At the HSE06 on r2SCAN geometries level, an O atom (bonded to 2 In and 1 Zn; 2.56 Å from the defect) at an O vacancy holding one H (charge -1; as H on metal; the missing O was bonded to 3 In and 1 Zn; nearest metals In at 1.7 Å, Zn at 2.0 Å, In at 2.5 Å, In at 2.7 Å and In at 2.8 Å) in reduced-density amorphous InGaZnO4 (ρ = 5.53 g cm⁻³) (remark: such values missed their lab check; a learned potential made the glass; it may ionize in a larger cell; metals trap two of the electrons, and in HSE06 such forms are almost never as stable as charge +1) shows a ¹⁷O C_Q of 4.44 MHz.